formula; space group; case; method; remark; result; lab value
Ca3 O8 V2; C2/m, monoclinic; -; r2SCAN0; -; volume 12.7 A^3/atom; -
Al2 Se4 Zn1; P-42m, tetragonal; +0.75% uniaxial strain along [110]; r²SCAN; -; "unit cell dimension a 5.471 angstrom; c-axis lattice parameter 5.617 angstrom; calculated density 4.298 g/cm^3; nearest-neighbor distance averaged over all atoms 2.419 angstrom; shortest center-to-vertex distance in the Zn coordination polyhedron 2.460 angstrom; longest center-to-vertex distance in the Zn coordination polyhedron 2.461 angstrom"; unstrained Al2 Se4 Zn1 (chalcopyrite type, I-4): density = 4.37 g/cm³
Ba1 Cu3 O4; Cmmm, orthorhombic; +3% biaxial strain in the (010) plane, other dimensions held; HSE; doubtful; calculated band-gap energy 2.63 eV; -
In1 N4 Sc1 Y2; Cmmm, orthorhombic; at 4 GPa; GGA-PBEsol; doubtful; "direction-averaged optical dielectric constant 10.13; long-wavelength index of refraction (isotropic average) 3.183"; -
Ni1 Sn1; P6₃/mmc, hexagonal; -; SOGGA; -; calculated band-gap energy 0.00 eV; -
Ba2 H7 Tc1; Cm, monoclinic; +2.25% shear strain between [001] and [010]; r²SCAN; -; "energy difference ΔE with respect to the unstrained lattice 0.206 meV/atom; shear stress τ 0.204 GPa"; -
Al2 Ga1 Lu1 Se6; R3m, rhombohedral; -; MACE-MPA-0+D3(BJ) (machine-learned potential); -; frequency of the lowest Γ-point optical mode (negative values denote imaginary frequencies) 19.03 1/cm; -
Au1 Pt1 Rh1 Ti1; Pmmm, orthorhombic; -; HSE; -; frequency of the lowest Γ-point optical mode (negative values denote imaginary frequencies) 51.16 1/cm; -